Calculated properties

compound	case	method	remark	charge state of lowest formation energy for EF from Ev to Ec of monolayer WS₂ [e]
O vacancy near the interface of a-HfO₂ on ML WS₂	5.1 Å from interface 2 in a-HfO₂, coordinated by 3 Hf	HISS	one site in one model; shallow levels aren't counted; the defect moves or rebonds away from this site; a lower structure may be missing	2